crystal, space group, method, distance to the convex hull [meV per atom], E_coh per atom [eV atom⁻¹], ρ [g/cm^3]
BaCu2GeSeS3, P1, DFT-r2SCAN, 49, 4.03, 4.47